{"compound": "PdHf₂O₅", "space_group": "#127", "method": "r²SCAN", "V/N [Å3/atom]": 13.2}
{"compound": "Mo₃O₅(OH)", "space_group": "#14", "method": "r²SCAN", "modulus of rigidity [GPa]": 111, "tensile modulus [GPa]": 278}
{"compound": "ScNbSe4", "space_group": "P-1", "system": "no spin", "method": "r²SCAN+rVV10", "V/N [Å3/atom]": 23.3}
{"compound": "tiemannite (HgSe)", "method": "G0W0@HSE06 with spin-orbit coupling", "E_inv (G0W0, negative for inverted bands) [eV]": -0.32, "classification margin from one-shot GW [eV]": 0.32}
{"compound": "C₅H₄ (100) surface", "space_group": "#8", "method": "r²SCAN+rVV10", "IP [eV]": 4.06}
{"compound": "ScIn₃Se₆", "space_group": "#11", "method": "r²SCAN+rVV10", "net magnetic moment μ [Bohr magnetons per atom]": 0.00}
{"compound": "CoPd₂Te₂", "space_group": "#72", "method": "PBEsol", "calculated electronic band gap [eV]": 0.00}
{"compound": "Ga₅BiP₄", "space_group": "#4", "method": "r²SCAN+rVV10", "formation enthalpy [eV/atom]": -0.36}
{"compound": "MoS", "space_group": "#166", "method": "r²SCAN+rVV10", "ρ [g/cm3]": 5.94, "energy above the lowest-energy combination of other phases [meV/atom]": 235, "cohesive energy per atom [eV/atom]": 5.05, "electronic DOS g(EF) [per eV per atom]": 0.68}
{"compound": "V11Mn8Al5", "space_group": "Cmmm", "method": "r²SCAN", "remark": "the magnetic order is undecided", "net magnetic moment μ [Bohr magnetons per atom]": 0.52}
{"compound": "ScBeAlC₂", "space_group": "#156", "method": "r²SCAN", "formation enthalpy [eV/atom]": -0.54}
{"compound": "Sc6Ga2B", "space_group": "Fm-3m", "method": "r²SCAN", "formation enthalpy [eV/atom]": -0.44}
{"compound": "Sc4As3", "space_group": "Pnma", "method": "r²SCAN+rVV10", "remark": "the magnetic order is undecided", "largest atom-resolved magnetic moment [μB]": 0.27, "μ0M [T]": 0.11, "absolute spin polarisation at the Fermi level [%]": 9, "energy change from FM to the most stable non-FM ordering [meV per magnetic atom]": 0.0}
{"compound": "V₂AlAs₃", "space_group": "#5", "method": "r²SCAN+rVV10", "ρ [g/cm3]": 5.30, "energy above the lowest-energy combination of other phases [meV/atom]": 59, "cohesive energy per atom [eV/atom]": 4.39, "electronic DOS g(EF) [per eV per atom]": 0.16}
{"compound": "CaCu₃Ge₂V₂O₁₂", "space_group": "#201", "method": "r²SCAN", "V/N [Å3/atom]": 9.5}
{"compound": "Au₃Ga", "space_group": "#82", "system": "ISPIN = 1", "method": "r²SCAN", "V/N [Å3/atom]": 17.9}
{"compound": "MgFeAlS₄", "space_group": "#156", "method": "r²SCAN+rVV10", "ρ [g/cm3]": 2.74, "cohesive energy per atom [eV/atom]": 4.33}
{"compound": "LaCo₃Ga₂", "space_group": "#191", "system": "double counting: fixed, bands: r2scan, kelvin: 600", "method": "r²SCAN+DMFT at 600 K with a fixed double counting, paramagnetic", "DMFT gap in the paramagnetic phase [eV]": 0.0, "maximum persistent local magnetic moment along one axis in the paramagnetic state (DMFT) [μB]": 0.31, "maximum root-mean-square z component of the instantaneous local moment in DMFT [μB]": 1.45}
{"compound": "LaAl", "space_group": "#221", "method": "r²SCAN", "formation enthalpy [eV/atom]": -0.38}
{"compound": "Cr₂SiBi", "space_group": "#2", "method": "r²SCAN+rVV10", "V/N [Å3/atom]": 18.8}
{"compound": "Mg₂Fe₂Se₅", "space_group": "#12", "method": "r²SCAN+rVV10", "V/N [Å3/atom]": 21.2}
{"compound": "CaLa₂Po₄", "space_group": "#10", "method": "r²SCAN", "formation enthalpy [eV/atom]": -1.55}
{"compound": "Mn₇Fe₁₆O₃₂", "space_group": "#2", "method": "r²SCAN+U", "bulk modulus B0 [GPa]": 161}
{"compound": "Mg₂TeSe", "space_group": "#115", "method": "r²SCAN+rVV10", "modulus of rigidity [GPa]": 15, "tensile modulus [GPa]": 40}